First-principles data

| formula | symmetry | method | remark | result |
|---|---|---|---|---|
| Mg3Mo2Al18 | Fd-3m | DFT (r2SCAN) | - | N(E_F) 0.28 per eV per atom |
| Ca2Pt4InSn3 | P-4m2, No. 115 | DFT (r2SCAN) | - | average net Bader charge per Ca atom 1.48 e; average net Bader charge per Pt atom -1.28 e; average net Bader charge per In atom 0.56 e; average net Bader charge per Sn atom 0.53 e |
| BiZnF6 | R-3, No. 148 | DFT (r2SCAN) | - | Bi 6s orbital occupancy per atom 1.5; barycentre of the filled part of the Bi 6s band referenced to the Fermi energy -8.03 eV; Bi 6p orbital occupancy per atom 0.8; barycentre of the filled part of the Bi 6p band referenced to the Fermi energy -5.15 eV; Zn 3d orbital occupancy per atom 9.9; barycentre of the filled part of the Zn 3d band referenced to the Fermi energy -4.33 eV |
| NaAuS | Ccce, No. 68 | DFT (r2SCAN) | - | V/N 23 Å^3/atom |
| C6H3KN2O4 | Cc, No. 9 | r2SCAN+rVV10 | - | K 3p orbital occupancy per atom 6.0; occupied K 3p band centre relative to the VBM -10.99 eV; C 2p orbital occupancy per atom 2.3; occupied C 2p band centre relative to the VBM -5.21 eV; O 2p orbital occupancy per atom 4.7; occupied O 2p band centre relative to the VBM -3.02 eV |
| Ca2AlTiO5 | Cc | r2SCAN+U | - | hole effective mass along the c axis 4.6 m0; hole mass along the b-axis 7.4 m0 |
| Sc2HfZr | Pmm2, No. 25 | DFT (r2SCAN) | - | unscreened plasma energy of the conduction electrons 3.06 eV; minimum unscreened plasma energy over polarizations 2.62 eV; lowest volume plasmon energy E_p 14.84 eV; localized surface plasmon resonance quality factor −ε_1/ε_2 at 633 nm 0.38; solar-weighted absorptance of an optically thick sample 39 %; daylight transmission at 10 nm thickness 32 % |
| TmAgPb | P-62m, No. 189 | DFT (r2SCAN) | metallic, and in good metals electrons carry most of the heat | ratio of bulk modulus to shear modulus 2.17; longitudinal speed of sound 3.31 km s⁻¹; transverse elastic wave velocity v_t 1.77 km s⁻¹; average sound velocity 1.98 km s⁻¹; Debye temperature 204 K; minimum phonon thermal conductivity 0.46 W/mK |